Computed values

Compound & System & Method & Bader charge of N (ground state) [e] & Change in the Bader charge of N (from the perfect crystal) [e] \\
\hline
β-trisilicon tetranitride & oxygen–vacancy defect pair (O_{N}–V_{Si}), charge -3, on the N site with 3 Si at 1.73 Å, atom: N with 2 Si at 1.61 to 1.62 Å, 1.9 Å from the defect & DFT-r2SCAN & -2.21 & 0.10 \\